Compound	Space group	Case	Theory	Remark	Result
Sc<sub>3</sub>CoAl<sub>3</sub>SiGe	P-6	-	SCAN	doubtful: it includes the strain energy of another functional's geometry	ΔE<sub>mix</sub> vs. P-62m Sc<sub>3</sub>CoAl<sub>3</sub>Ge<sub>2</sub> and P-62m Sc<sub>3</sub>CoAl<sub>3</sub>Si<sub>2</sub> -0.129 meV/atom
FrKI<sub>2</sub>	R-3m	+3% (0001) biaxial strain	r2SCAN	-	volume 54 Å3/atom